Calculated properties

Compound; Space group; Functional; Remark; Result
ScZr7; Immm; r²SCAN; metallic, and in good metals electrons carry most of the heat; "bulk-to-shear modulus ratio 1.79; longitudinal wave velocity 4.95 km s⁻¹; vt 2.80 km s⁻¹; average speed of sound 3.11 km s⁻¹; ΘD 324 K; κ_min 0.72 W/(m K)"
Mg3RhPd; Cmcm; r²SCAN; -; "elastic stiffness C11 171 GPa; elastic stiffness C12 57.1 GPa; elastic stiffness C13 49.1 GPa; elastic stiffness C22 87.0 GPa; elastic stiffness C23 57.1 GPa; elastic stiffness C33 171 GPa"
MgNi7; Fm-3m; r²SCAN; -; E_form 0.00 eV/atom
LaY2Mg3Rh2Pt; Amm2; r²SCAN; -; "average La Bader charge 1.23 e; average Y Bader charge 1.59 e; average Mg Bader charge 1.40 e; average Rh Bader charge -2.59 e; average Pt Bader charge -3.44 e"
Sr2NiRuO6; I4/m; r2SCAN+U; -; "bare conduction-electron plasma energy Ep 1.63 eV; lowest plasmon energy 11.03 eV; αs (opaque sample) 74 %; daylight transmittance of a 10 nm film 43 %; width of the energy range where the principal components of Re ε differ in sign 0.00 eV; mean interband ε″ (800–2500 nm) 1.3"
Zr2Mn4Al3C3; C2/c; r²SCAN; -; magnetic moment 0.00 μB per atom
CaLa2Ni4Al2; C2/m; r²SCAN; -; V/N 19.6 A^3/atom
Lu2TlC; P63/mmc; r²SCAN; -; "electric field gradient Vzz at Lu 6.67 ×10²¹ V/m²; EFG asymmetry parameter η at the Lu site 0.00; absolute value of the nuclear quadrupole coupling constant of lutetium 563 MHz; highest Lu NQR frequency 121 MHz; electric field gradient Vzz at Tl -83.3 ×10²¹ V/m²; EFG asymmetry parameter η at the Tl site 0.00"